Task: estimate the DFT (r2SCAN) result for Li2Al2SeS3 [C2, No. 5].
Answer: bulk/shear modulus ratio 2.01, longitudinal speed of sound 5.64 km/s, transverse wave speed cT 3.09 km/s, average elastic wave velocity vm 3.44 km/s, Debye temperature θD 374 K and lower limit of lattice thermal conductivity 0.87 W m-1 K-1

Q: What does DFT (r2SCAN) give for RbPd2F5 [Imma, No. 74]?
A: The bulk/shear modulus ratio is 2.79, the longitudinal speed of sound is 3.34 km/s, the transverse wave speed cT is 1.65 km/s, the average elastic wave velocity vm is 1.85 km/s, the Debye temperature θD is 217 K and the lower limit of lattice thermal conductivity is 0.58 W m-1 K-1.

Q: What does DFT (r2SCAN) give for SnSiF6 [C2/c]?
A: The bulk/shear modulus ratio is 1.35, the longitudinal speed of sound is 3.60 km/s, the transverse wave speed cT is 2.20 km/s, the average elastic wave velocity vm is 2.43 km/s, the Debye temperature θD is 309 K and the lower limit of lattice thermal conductivity is 0.82 W m-1 K-1.

Q: What does DFT (r2SCAN) give for Ta2MnRu [P4/mmm, No. 123] (remark: metallic, and in good metals electrons carry most of the heat)?
A: The bulk/shear modulus ratio is 2.34, the longitudinal speed of sound is 5.37 km/s, the transverse wave speed cT is 2.80 km/s, the average elastic wave velocity vm is 3.13 km/s, the Debye temperature θD is 379 K and the lower limit of lattice thermal conductivity is 1.0 W m-1 K-1.

Task: estimate the DFT (r2SCAN) result for Sr2ScAu4Ga3 [P-4m2, No. 115] (remark: metallic, and in good metals electrons carry most of the heat).
Answer: bulk/shear modulus ratio 3.02, longitudinal speed of sound 3.46 km/s, transverse wave speed cT 1.66 km/s, average elastic wave velocity vm 1.87 km/s, Debye temperature θD 198 K and lower limit of lattice thermal conductivity 0.48 W m-1 K-1

Q: What does DFT (r2SCAN) give for Rh2VGa [P4/mmm, No. 123] (remark: metallic, and in good metals electrons carry most of the heat)?
A: The bulk/shear modulus ratio is 2.12, the longitudinal speed of sound is 5.99 km/s, the transverse wave speed cT is 3.22 km/s, the average elastic wave velocity vm is 3.60 km/s, the Debye temperature θD is 449 K and the lower limit of lattice thermal conductivity is 1.2 W m-1 K-1.

Q: What does DFT (r2SCAN) give for Y4SbS2 [Cmcm, No. 63] (remark: metallic, and in good metals electrons carry most of the heat)?
A: The bulk/shear modulus ratio is 1.96, the longitudinal speed of sound is 5.14 km/s, the transverse wave speed cT is 2.83 km/s, the average elastic wave velocity vm is 3.16 km/s, the Debye temperature θD is 322 K and the lower limit of lattice thermal conductivity is 0.71 W m-1 K-1.

Task: estimate the r2SCAN+rVV10 result for La4C2Br5 [Immm, No. 71] (remark: metallic, and in good metals electrons carry most of the heat).
Answer: bulk/shear modulus ratio 1.99, longitudinal speed of sound 3.39 km/s, transverse wave speed cT 1.86 km/s, average elastic wave velocity vm 2.08 km/s, Debye temperature θD 205 K and lower limit of lattice thermal conductivity 0.44 W m-1 K-1

Q: What does DFT (r2SCAN) give for BiTiTeO6 [P-31c, No. 163]?
A: The bulk/shear modulus ratio is 2.29, the longitudinal speed of sound is 5.77 km/s, the transverse wave speed cT is 3.03 km/s, the average elastic wave velocity vm is 3.39 km/s, the Debye temperature θD is 425 K and the lower limit of lattice thermal conductivity is 1.2 W m-1 K-1.

Task: estimate the DFT (r2SCAN) result for Nb2VMo2 [R-3m, No. 166] (remark: metallic, and in good metals electrons carry most of the heat).
Answer: bulk/shear modulus ratio 2.97, longitudinal speed of sound 5.90 km/s, transverse wave speed cT 2.84 km/s, average elastic wave velocity vm 3.20 km/s, Debye temperature θD 378 K and lower limit of lattice thermal conductivity 1.0 W m-1 K-1

Q: What does DFT (r2SCAN) give for Mg7Zn2 [P-3m1, No. 164] (remark: metallic, and in good metals electrons carry most of the heat)?
A: The bulk/shear modulus ratio is 3.36, the longitudinal speed of sound is 4.75 km/s, the transverse wave speed cT is 2.19 km/s, the average elastic wave velocity vm is 2.47 km/s, the Debye temperature θD is 270 K and the lower limit of lattice thermal conductivity is 0.69 W m-1 K-1.

Task: estimate the DFT (r2SCAN) result for Y2AgAl3 [Cm, No. 8] (remark: metallic, and in good metals electrons carry most of the heat).
Answer: bulk/shear modulus ratio 1.53, longitudinal speed of sound 5.63 km/s, transverse wave speed cT 3.32 km/s, average elastic wave velocity vm 3.68 km/s, Debye temperature θD 395 K and lower limit of lattice thermal conductivity 0.89 W m-1 K-1